First-principles data

r2SCAN+rVV10 run on one Ru atom on a free-standing octahedral (1T) HfS2 monolayer missing one S atom from its upper face, where it lands from above (remark: this method missed its lab check) finished: atom height above the monolayer mid-plane = 1.80 Å
r2SCAN+rVV10 run on W/InSe monolayer with one upper-face Se monovacancy (one W atom, no substrate), where it lands from below (remark: this method missed its lab check) finished: atom height above the monolayer mid-plane = -3.48 Å
r2SCAN+rVV10 run on 1H-WSe2 monolayer, free-standing, with one top-side Se point vacancy and one Sn atom, at the transition state for passing through finished: atom height above the monolayer mid-plane = -1.02 Å, Bader partial charge of tin = 0.51 e, Hirshfeld magnetic moment of Sn = 0.02 μB, total spin moment M_tot = 0 μB, minimum Sn–Se separation = 2.38 Å, minimum Sn–W separation = 2.44 Å
r2SCAN+rVV10 run on one Cr atom on a free-standing h-BN sheet, one layer thick, with a 21.8° grain boundary built from 5-7 dislocation cores with B-B bonds, at the transition state for passing through finished: atom height above the monolayer mid-plane = -0.10 Å, Bader partial charge of chromium = 0.95 e, Hirshfeld magnetic moment of Cr = 1.99 μB, total spin moment M_tot = 2 μB, minimum Cr–N separation = 1.85 Å, minimum Cr–B separation = 1.87 Å